Calculated properties

r2SCAN shifted to the HSE06 gap run on GdYAg2O4 in P-3m1 finished: ordinary refractive index at 589 nm = 2.20, refractive index at 589 nm for light polarized along c = 2.10
r2SCAN shifted to the HSE06 gap with spin–orbit coupling run on FrPbCl3 in P4/mbm finished: ordinary refractive index at 589 nm = 2.13, refractive index at 589 nm for light polarized along c = 2.20
r2SCAN+rVV10 shifted to the HSE06 gap run on C18H17Cl2NO5 in P1 finished: refractive index at 589 nm in a direction 50° from the a axis = 1.67, refractive index at 589 nm in a direction 49° from the a axis = 1.78, 589 nm refractive index along an indicatrix axis inclined at 34° to b = 1.92
r2SCAN+rVV10 shifted to the HSE06 gap run on Ag2HgGeSe2S2 in C2 finished: refractive index at 589 nm nearly normal to the ab plane = 3.05, n (E ∥ b, λ = 589 nm) = 3.09, refractive index at 589 nm in a direction 4° from the a axis = 3.20
r2SCAN+rVV10 shifted to the HSE06 gap run on MgIn2Te4 in I-4 finished: ordinary refractive index at 589 nm = 3.31, refractive index at 589 nm for light polarized along c = 3.28
r2SCAN+rVV10 shifted to the HSE06 gap run on KNaTl2Br8 in I-4 finished: ordinary refractive index at 589 nm = 2.18, refractive index at 589 nm for light polarized along c = 2.08
r2SCAN+rVV10 shifted to the HSE06 gap run on C28H22N4O2 in P-1 finished: 589 nm refractive index along an indicatrix axis inclined at 41° to b = 1.70, refractive index n for 589 nm light polarised at 34° to the c axis = 1.98, refractive index at 589 nm in a direction 50° from the a axis = 2.20
r2SCAN+rVV10 shifted to the HSE06 gap run on BaPdCl5 in Immm finished: refractive index along the a axis at 589 nm = 0.16, n (E ∥ b, λ = 589 nm) = 2.41, refractive index at 589 nm for light polarized along c = 2.24
r2SCAN+U shifted to the HSE06 gap run on TlFeSbF6 in P1 finished: refractive index at 589 nm in a direction 20° from the a axis = 1.70, 589 nm refractive index along an indicatrix axis inclined at 56° to b = 1.75, refractive index n for 589 nm light polarised at 24° to the c axis = 1.77
r2SCAN shifted to the HSE06 gap run on Ac2CrO6 in C2/c finished: refractive index at 589 nm for light polarized along c = 2.21, n (E ∥ b, λ = 589 nm) = 2.23, n(589 nm) for E ⊥ bc = 2.26
r2SCAN+U+rVV10 shifted to the HSE06 gap run on CuFeBr3Cl in P1 finished: 589 nm refractive index along an indicatrix axis inclined at 14° to b = 3.04, refractive index at 589 nm in a direction 16° from the a axis = 3.05, refractive index at 589 nm nearly normal to the ab plane = 3.76
r2SCAN+rVV10 shifted to the HSE06 gap run on LiTlPo in P4/nmm finished: ordinary refractive index at 589 nm = 4.87, refractive index at 589 nm for light polarized along c = 5.24
r2SCAN shifted to the HSE06 gap run on Cu2Zn(PO4)(OH)3·2H2O in P21/c finished: refractive index at 589 nm in a direction 45° from the a axis = 1.62, n (E ∥ b, λ = 589 nm) = 1.64, refractive index n for 589 nm light polarised at 33° to the c axis = 1.68
r2SCAN+U shifted to the HSE06 gap run on FrCoF4 in P-1 finished: refractive index at 589 nm in a direction 39° from the a axis = 1.55, refractive index n for 589 nm light polarised at 22° to the c axis = 1.58, 589 nm refractive index along an indicatrix axis inclined at 32° to b = 1.63
r2SCAN shifted to the HSE06 gap run on Na5SrTaP4 in Cc finished: n (E ∥ b, λ = 589 nm) = 2.95, refractive index at 589 nm in a direction 33° from the a axis = 2.98, refractive index n for 589 nm light polarised at 33° to the c axis = 3.03
r2SCAN shifted to the HSE06 gap run on Tb3CuSiSe7 in P6_3 finished: ordinary refractive index at 589 nm = 3.03, refractive index at 589 nm for light polarized along c = 2.92
r2SCAN shifted to the HSE06 gap run on Cs2Rb2RuO4 in C2/m finished: refractive index n for 589 nm light polarised at 34° to the c axis = 1.95, 589 nm refractive index along an indicatrix axis inclined at 55° to b = 2.21, 589 nm refractive index along an indicatrix axis inclined at 43° to b = 2.39
r2SCAN shifted to the HSE06 gap run on Cs3PuNb2O8 in P-3m1 finished: ordinary refractive index at 589 nm = 1.80, refractive index at 589 nm for light polarized along c = 1.82
r2SCAN+rVV10 shifted to the HSE06 gap run on (NH4)2PdCl6 in P2_1/c finished: refractive index at 589 nm nearly normal to the ab plane = 2.26, n (E ∥ b, λ = 589 nm) = 2.30, refractive index at 589 nm in a direction 4° from the a axis = 2.30
r2SCAN+rVV10 shifted to the HSE06 gap run on BaLaAgTe2S in Cmcm finished: refractive index along the a axis at 589 nm = 3.09, n (E ∥ b, λ = 589 nm) = 3.09, refractive index at 589 nm for light polarized along c = 2.96
r2SCAN+rVV10 shifted to the HSE06 gap run on Dy(OH)2Cl in P21/m finished: refractive index at 589 nm for light polarized almost perpendicular to the bc plane = 1.80, n (E ∥ b, λ = 589 nm) = 1.85, refractive index n for 589 nm light polarised at 5° to the c axis = 1.86
r2SCAN shifted to the HSE06 gap run on KDy(CO3)2 in C2/c finished: refractive index n for 589 nm light polarised at 25° to the c axis = 1.56, n (E ∥ b, λ = 589 nm) = 1.69, refractive index at 589 nm in a direction 45° from the a axis = 1.69
r2SCAN+rVV10 shifted to the HSE06 gap run on CeP2S6 in P4_2/m finished: ordinary refractive index at 589 nm = 2.76, refractive index at 589 nm for light polarized along c = 2.83
r2SCAN+rVV10 shifted to the HSE06 gap run on C6H12N2O6P2Zn2 in P21/c finished: refractive index at 589 nm in a direction 10° from the a axis = 1.66, refractive index at 589 nm nearly normal to the ab plane = 1.67, n (E ∥ b, λ = 589 nm) = 1.68
r2SCAN+rVV10 shifted to the HSE06 gap run on K2PmErTe4 in P2/m finished: refractive index at 589 nm normal to the ab plane = 2.60, refractive index along the a axis at 589 nm = 2.94, n (E ∥ b, λ = 589 nm) = 2.94
r2SCAN shifted to the HSE06 gap run on LaEuCuO4 in I4mm finished: ordinary refractive index at 589 nm = 2.60, refractive index at 589 nm for light polarized along c = 2.09
r2SCAN shifted to the HSE06 gap with spin–orbit coupling run on K2CdI2F2 in I4/mmm finished: ordinary refractive index at 589 nm = 1.79, refractive index at 589 nm for light polarized along c = 1.98
r2SCAN shifted to the HSE06 gap run on Ba2GaO3F in P4/nmm finished: ordinary refractive index at 589 nm = 1.91, refractive index at 589 nm for light polarized along c = 1.88
r2SCAN shifted to the HSE06 gap run on Bi2Te2O7 in C2/m finished: refractive index n for 589 nm light polarised at 17° to the c axis = 2.11, n (E ∥ b, λ = 589 nm) = 2.21, refractive index at 589 nm in a direction 25° from the a axis = 2.39
r2SCAN shifted to the HSE06 gap with spin–orbit coupling run on Sr4Bi2S in Cmce finished: refractive index along the a axis at 589 nm = 3.47, n (E ∥ b, λ = 589 nm) = 3.27, refractive index at 589 nm for light polarized along c = 3.26
r2SCAN+U+rVV10 shifted to the HSE06 gap run on MnH2I4 in P-1 finished: refractive index n for 589 nm light polarised at 20° to the c axis = 2.01, refractive index at 589 nm in a direction 30° from the a axis = 2.05, 589 nm refractive index along an indicatrix axis inclined at 38° to b = 2.44
r2SCAN+rVV10 shifted to the HSE06 gap run on KCuCl4 in P21/c finished: refractive index n for 589 nm light polarised at 4° to the c axis = 2.78, n (E ∥ b, λ = 589 nm) = 3.20, refractive index at 589 nm for light polarized almost perpendicular to the bc plane = 3.66